DFT results

* m-phase ZrO₂ (P21/c) containing lanthanum at 6.25% and niobium at 6.25% of all cations, polar-phase (001) in-plane lattice, ε∥ = -2%, this phase in its lowest-energy epitaxial orientation, single quasirandom Zr₂₈La₂Nb₂O₆₄ supercell: r²SCAN+rVV10 mean in-plane stress (positive if tensile) -7.8 GPa
* O vacancy with added H and F near the interface of Al2O3 on GaN(0001), depth 0.8 Å in a-Al₂O₃ from interface 1 with the Ga face (0001) of GaN: r²SCAN (remark: one site in one model; the same calculation in HSE06 missed its lab check) transition level above valence band of GaN (+2/0) 1.71 eV